Calculated properties

Crystal	Space group	Method	Result
Ru2FeYLa2Si6	No. 5	r2SCAN meta-GGA	theoretical density 5.968 g cm⁻³; mean nearest-neighbor separation 2.519 Å; unit-cell edge length a 7.031 Å; b lattice parameter 11.94 Å; length of lattice vector c 5.726 Å; β (conventional cell) 113.3 degrees
ZrScSiGeAs2	No. 25	r2SCAN meta-GGA	theoretical density 5.734 g cm⁻³; mean nearest-neighbor separation 2.685 Å; average distance from Ge to its 8 nearest neighbors 2.753 Å; average distance from Si to its 8 nearest neighbors 2.753 Å
Ga4P3N	No. 160	r2SCAN meta-GGA	theoretical density 4.455 g cm⁻³; mean nearest-neighbor separation 2.204 Å; unit-cell edge length a 3.706 Å; length of lattice vector c 36.27 Å; mean bond length between the N site and its 4 nearest neighbours 2.141 Å
Ga5InBSb7	No. 160	r2SCAN meta-GGA	theoretical density 5.584 g cm⁻³; mean nearest-neighbor separation 2.590 Å; unit-cell edge length a 4.294 Å; length of lattice vector c 74.10 Å; average Sb-site bond length (first coordination sphere) 2.638 Å